First-principles data

Formula; Symmetry; Method; Remark; Energy relative to the composition-weighted average of Al₃GaN₂As₂ and Al₃GaN₂P₂ in their Cmm2 forms [meV/atom]
GaAl₃N₂AsP; Cm; vdW-DF-cx; doubtful: it includes the strain energy of another functional's geometry; 4.336